Computed values

TASK predicts that tetragonal BiIn (P4/mmm) (at 1 GPa) has a density of states within about 0.2 eV of the Fermi energy of 0.492 states/eV per atom. DFT-HSE06 predicts that tetragonal AlCu₅Mn (P4/mmm) (remark: not the ground state) has a calculated band gap Eg of 0.00 eV.